DFT results

gas-phase reaction Zn(thd)2 → Zn(thd) + thd, thd: 2,2,6,6-tetramethyl-3,5-heptanedionato / a collision-limit estimate on ωB97M(2)//PBE0-D3(BJ) (remark: not checked against measurements) / upper limit of log10 k∞ (k∞ in s⁻¹) at 200 °C -25.4 / upper limit of log10 k∞ (k∞ in s⁻¹) at 300 °C -17.1 / upper limit of log10 k∞ (k∞ in s⁻¹) at 400 °C -11.2
the gas-phase reaction Os(PF3)3 → Os(PF3)2 + PF3 / a collision-limit estimate on CCSD(T)//PBE0-D3(BJ) (remark: not checked against measurements; a ground state's spin is unsure) / upper limit of log10 k∞ (k∞ in s⁻¹) at 200 °C -2.0 / upper limit of log10 k∞ (k∞ in s⁻¹) at 300 °C 1.6 / upper limit of log10 k∞ (k∞ in s⁻¹) at 400 °C 4.1
gas-phase reaction SbMe2(SiH3) → SbMe2 + SiH3 / a collision-limit estimate on r²SCAN-D4//PBE0-D3(BJ) (remark: not checked against measurements) / upper limit of log10 k∞ (k∞ in s⁻¹) at 200 °C -7.1 / upper limit of log10 k∞ (k∞ in s⁻¹) at 300 °C -2.7 / upper limit of log10 k∞ (k∞ in s⁻¹) at 400 °C 0.3
gas-phase reaction BiH2(iBu) → BiH2 + iBu / a collision-limit estimate on r²SCAN-D4//PBE0-D3(BJ) (remark: not checked against measurements) / upper limit of log10 k∞ (k∞ in s⁻¹) at 200 °C -0.3 / upper limit of log10 k∞ (k∞ in s⁻¹) at 300 °C 3.1 / upper limit of log10 k∞ (k∞ in s⁻¹) at 400 °C 5.4
gas-phase reaction AsBr → As + Br / a collision-limit estimate on r²SCAN-D4//PBE0-D3(BJ) (remark: not checked against measurements) / upper limit of log10 k∞ (k∞ in s⁻¹) at 200 °C -15.4 / upper limit of log10 k∞ (k∞ in s⁻¹) at 300 °C -10.2 / upper limit of log10 k∞ (k∞ in s⁻¹) at 400 °C -6.6
gas-phase reaction [InCl2(SMe)]2 → 2 InCl2(SMe) / a collision-limit estimate on ωB97M-V//PBE0-D3(BJ) (remark: not checked against measurements) / upper limit of log10 k∞ (k∞ in s⁻¹) at 200 °C 1.1 / upper limit of log10 k∞ (k∞ in s⁻¹) at 300 °C 4.4 / upper limit of log10 k∞ (k∞ in s⁻¹) at 400 °C 6.7
gas-phase reaction Ga(acnac) → Ga + acnac, acnac: 4-methylamino-3-penten-2-onato / a collision-limit estimate on r²SCAN-D4//PBE0-D3(BJ) (remark: not checked against measurements) / upper limit of log10 k∞ (k∞ in s⁻¹) at 200 °C -26.2 / upper limit of log10 k∞ (k∞ in s⁻¹) at 300 °C -18.6 / upper limit of log10 k∞ (k∞ in s⁻¹) at 400 °C -13.3
the gas-phase reaction ZrH4 → ZrH3 + H / a collision-limit estimate on ωB97M-V//PBE0-D3(BJ) (remark: not checked against measurements) / upper limit of log10 k∞ (k∞ in s⁻¹) at 200 °C -16.4 / upper limit of log10 k∞ (k∞ in s⁻¹) at 300 °C -10.5 / upper limit of log10 k∞ (k∞ in s⁻¹) at 400 °C -6.4
gas-phase reaction MnCp(CO)2(N2) → MnCp(CO)(N2) + CO / a collision-limit estimate on PBE0-D3(BJ) (remark: not checked against measurements) / upper limit of log10 k∞ (k∞ in s⁻¹) at 200 °C 0.2 / upper limit of log10 k∞ (k∞ in s⁻¹) at 300 °C 3.5 / upper limit of log10 k∞ (k∞ in s⁻¹) at 400 °C 5.8
gas-phase reaction HfCp(OtBu)3 → HfCp(OtBu)2 + OtBu / a collision-limit estimate on ωB97M-V//PBE0-D3(BJ) (remark: not checked against measurements) / upper limit of log10 k∞ (k∞ in s⁻¹) at 200 °C -32.5 / upper limit of log10 k∞ (k∞ in s⁻¹) at 300 °C -23.3 / upper limit of log10 k∞ (k∞ in s⁻¹) at 400 °C -16.8
gas-phase reaction NbCl4 → NbCl3 + Cl / a collision-limit estimate on CCSD(T)//PBE0-D3(BJ) (remark: not checked against measurements) / upper limit of log10 k∞ (k∞ in s⁻¹) at 200 °C -26.1 / upper limit of log10 k∞ (k∞ in s⁻¹) at 300 °C -18.5 / upper limit of log10 k∞ (k∞ in s⁻¹) at 400 °C -13.2
gas-phase reaction TiMe(NMe2)3 → TiMe(NMe2)2 + NMe2 / a collision-limit estimate on CCSD(T)//PBE0-D3(BJ) (remark: not checked against measurements) / upper limit of log10 k∞ (k∞ in s⁻¹) at 200 °C -19.0 / upper limit of log10 k∞ (k∞ in s⁻¹) at 300 °C -12.0 / upper limit of log10 k∞ (k∞ in s⁻¹) at 400 °C -7.2
gas-phase reaction TaBr5 → TaBr4 + Br / a collision-limit estimate on PBE0-D3(BJ) (remark: not checked against measurements) / upper limit of log10 k∞ (k∞ in s⁻¹) at 200 °C -13.0 / upper limit of log10 k∞ (k∞ in s⁻¹) at 300 °C -7.8 / upper limit of log10 k∞ (k∞ in s⁻¹) at 400 °C -4.1
gas-phase reaction PCl2(NEt2) → PCl2 + NEt2 / a collision-limit estimate on PBE0-D3(BJ) (remark: not checked against measurements) / upper limit of log10 k∞ (k∞ in s⁻¹) at 200 °C -12.0 / upper limit of log10 k∞ (k∞ in s⁻¹) at 300 °C -6.5 / upper limit of log10 k∞ (k∞ in s⁻¹) at 400 °C -2.6
gas-phase reaction Co(CO)2(NO)(NCMe) → Co(CO)(NO)(NCMe) + CO, NCMe: acetonitrile / a collision-limit estimate on PBE0-D3(BJ) (remark: not checked against measurements; the functionals disagree widely) / upper limit of log10 k∞ (k∞ in s⁻¹) at 200 °C 4.9 / upper limit of log10 k∞ (k∞ in s⁻¹) at 300 °C 7.3 / upper limit of log10 k∞ (k∞ in s⁻¹) at 400 °C 8.9
gas-phase reaction Mo(O)H4 → Mo(O)H3 + H / a collision-limit estimate on ωB97M(2)//PBE0-D3(BJ) (remark: not checked against measurements; a structure keeps a stray imaginary mode) / upper limit of log10 k∞ (k∞ in s⁻¹) at 200 °C -11.5 / upper limit of log10 k∞ (k∞ in s⁻¹) at 300 °C -6.4 / upper limit of log10 k∞ (k∞ in s⁻¹) at 400 °C -2.9